Calculated properties

Task: estimate the DD-PBE0 on HSE06 geometries result for Ga on In's site in bixbyite In2O3 in Ia-3 (charge +1, spin 1/2, on the In site with 6 O at a mean 2.18 Å, about C1 symmetry, nucleus: In with 6 O at 2.12 to 2.23 Å, 2.23 Å from the atom with the most spin).
Answer: ¹¹⁵In nuclear quadrupole coupling constant -116 MHz and ∫(ρ↑ − ρ↓) dV over the atom's Voronoi cell -0.009 electrons

Q: What does PBE0-D3(BJ)//ωB97X-D3(BJ) give for the dissociative (e,2e) reaction of gas-phase NH2Br leading to neutral NHBr and the H⁺ ion (remark: not checked against measurements)?
A: The thermochemical threshold at 0 K is 17.44 eV.